Computed values

Formula, Space group, Functional, Result
BaMn3Se4, P3_121, r²SCAN, "energy lowering from the most stable collinear to a non-collinear spin structure 9.7 meV per magnetic atom; stabilisation energy of non-collinear magnetic order at fixed crystal structure 10.2 meV per magnetic atom; energy gain of noncoplanar order over the lowest coplanar or collinear state 0.0 meV per magnetic atom; energy lowering from the trial's own spin structure to the most stable one found, whether collinear or non-collinear 9.7 meV per magnetic atom; energy of the FM state above the lowest magnetic order (collinear or noncollinear) 122 meV per magnetic atom"
BaHg3Sc2Ru2O12, Pn-3, r²SCAN+rVV10, "energy lowering from the most stable collinear to a non-collinear spin structure 2.3 meV per magnetic atom; stabilisation energy of non-collinear magnetic order at fixed crystal structure 2.6 meV per magnetic atom; energy gain of noncoplanar order over the lowest coplanar or collinear state 0.0 meV per magnetic atom; energy lowering from the trial's own spin structure to the most stable one found, whether collinear or non-collinear 6.7 meV per magnetic atom; angle between the closest noncollinear magnetic moments 96 degrees; net moment per magnetic atom from an unconstrained noncollinear calculation 0.00 μ_B"